Simulation summary

rhombohedral Cs2In2Br3F3 (space group R3m), biaxially strained by +2.4% in the (0001) plane by DFT (LDA) => direction-averaged hole mass m_h (harmonic mean) 1.271 mₑ, ΔE vs. the undeformed cell 4.218 meV/atom, mean in-plane normal stress in the tension-positive convention 1.073 GPa
monoclinic CaPbHfTiO6 (space group Pm), 3 GPa by DFT (r2SCAN) (remark: doubtful: the cells may differ in a second way, such as a distortion that only some of them made, so their differences needn't come from the stated change) => direction-averaged hole mass m_h (harmonic mean) 1.021 mₑ